Simulation summary

| formula | symmetry | case | method | result |
|---|---|---|---|---|
| ZnHfO3 | R-3 | - | DFT (PBEsol) | ρ 8.495 g/cm3; nearest-neighbor distance averaged over all atoms 2.028 angstrom; lattice parameter along the a axis 5.321 angstrom; average distance from the Hf site to its 6 nearest neighbors 2.081 angstrom |
| Mg4Ta2Pd3Ir3 | P4/mmm | - | r2SCAN meta-GGA | ρ 12.10 g/cm3; nearest-neighbor distance averaged over all atoms 2.697 angstrom; lattice parameter along the a axis 4.252 angstrom; length of lattice vector c 10.28 angstrom; average distance from the Ir site to its 12 nearest neighbors 2.824 angstrom |
| Ti2WCN2 | I4mm | pressure: 8 GPa | r2SCAN meta-GGA | ρ 9.154 g/cm3; nearest-neighbor distance averaged over all atoms 2.067 angstrom; average distance from the W site to its 6 nearest neighbors 2.139 angstrom |
| Mg4S2SeTe | P3m1 | - | r2SCAN meta-GGA | ρ 2.939 g/cm3; nearest-neighbor distance averaged over all atoms 2.512 angstrom; lattice parameter along the a axis 4.203 angstrom; length of lattice vector c 27.17 angstrom; average distance from the Mg site to its 4 nearest neighbors 2.571 angstrom |
| TaW2 | Fd-3m | - | r2SCAN meta-GGA | ρ 17.52 g/cm3; nearest-neighbor distance averaged over all atoms 2.791 angstrom; lattice parameter along the a axis 7.465 angstrom; average distance from the W site to its 6 nearest neighbors 2.639 angstrom |
| GdYP2 | R-3m | - | DFT (PBEsol) | ρ 5.739 g/cm3; nearest-neighbor distance averaged over all atoms 2.812 angstrom; lattice parameter along the a axis 3.980 angstrom; length of lattice vector c 19.50 angstrom; average distance from the P site to its 6 nearest neighbors 2.814 angstrom |
| PbMgSSe | R3m | ordered, space group R3m, 50% unlike pairs | HSE06 hybrid DFT | ρ 6.103 g/cm3; nearest-neighbor distance averaged over all atoms 2.776 angstrom |
| Zn4Ga2N | I41/amd | - | r2SCAN meta-GGA | ρ 6.763 g/cm3; nearest-neighbor distance averaged over all atoms 2.277 angstrom; lattice parameter along the a axis 4.166 angstrom; length of lattice vector c 23.49 angstrom; average Zn-site bond length (first coordination sphere) 2.121 angstrom |
| PtAuAs2 | P-3m1 | - | r2SCAN meta-GGA | ρ 11.69 g/cm3; nearest-neighbor distance averaged over all atoms 2.630 angstrom; lattice parameter along the a axis 4.002 angstrom; length of lattice vector c 5.550 angstrom; average distance from the As site to its 6 nearest neighbors 2.703 angstrom |
| IrRhZnAl | P42/mmc | - | r2SCAN meta-GGA | ρ 12.06 g/cm3; nearest-neighbor distance averaged over all atoms 2.588 angstrom |
| ZrHfGa4 | P6/mmm | - | r2SCAN meta-GGA | ρ 8.703 g/cm3; nearest-neighbor distance averaged over all atoms 2.562 angstrom; lattice parameter along the a axis 4.081 angstrom; length of lattice vector c 7.259 angstrom; average distance from the Hf site to its 14 nearest neighbors 3.057 angstrom |
| RuCo2Pt4Ni | P2/m | - | DFT (PBEsol) | ρ 16.56 g/cm3; nearest-neighbor distance averaged over all atoms 2.630 angstrom; lattice parameter along the a axis 4.595 angstrom; b 2.670 angstrom; length of lattice vector c 8.800 angstrom; lattice angle β of the conventional cell 100.7 degrees |